{"formula": "Y2ZrO5", "sg": "No. 14", "xc": "r²SCAN", "volume [Å³/atom]": 13.4}
{"formula": "BeZnGe2As4", "sg": "No. 121", "case": "substitutional Ga on the Ge site (GaGe)", "xc": "the study of a defect (r2SCAN, against HSE06's band edges)", "defect's formation energy in mid-gap, under the growth that favours it [eV]": 0.14}